DFT results

When O diffusion along the coherent interface of Ir(111) with Ru(0001) (surface cell ratio 1:1, misorientation 0°, Ru strain ε1 = 0.5%, ε2 = 0.5%) is calculated with PBEsol (remark: the same calculation in r2SCAN missed its lab check; an idealized interface), the energy difference between substitutional O and the most stable state of O there is 0.00 eV and the excess energy of O on an interstitial site over the most favorable O configuration there is 0.23 eV.